r²SCAN+rVV10 run on short-circuited capacitor of tetragonal P4mm KNbO3(001) with Ir-terminated IrAl(001) electrodes, 16 cation planes thick, ending in NbO2 below and KO above, CsCl-type IrAl strained to fit the film, abrupt single-domain model, polarized toward the top interface, at the interface that the polarization points away from (remark: not checked against measurements; the electrode is strained by up to 6.1%) finished: surface density of contacts between the film's O and the electrode's Ir = 12.7 per nm², shortest O(film)–Ir(electrode) distance = 2.10 angstrom, average O(film)–Ir(electrode) bond length = 2.10 angstrom, surface density of contacts between the film's Nb and the electrode's Ir = 25.4 per nm², shortest Nb(film)–Ir(electrode) distance = 2.90 angstrom, average Nb(film)–Ir(electrode) bond length = 2.91 angstrom
r²SCAN+rVV10 run on tetragonal (P4mm) KNbO3(001) sandwiched between short-circuited Ir(001) electrodes, 16 cation planes thick, ending in NbO2 below and KO above, fcc Ir strained to fit the film, abrupt single-domain model, polarized toward the top interface, at the interface that the polarization points away from (remark: not checked against measurements) finished: surface density of contacts between the film's O and the electrode's Ir = 12.7 per nm², shortest O(film)–Ir(electrode) distance = 2.09 angstrom, average O(film)–Ir(electrode) bond length = 2.09 angstrom, surface density of contacts between the film's Nb and the electrode's Ir = 25.4 per nm², shortest Nb(film)–Ir(electrode) distance = 2.89 angstrom, average Nb(film)–Ir(electrode) bond length = 2.90 angstrom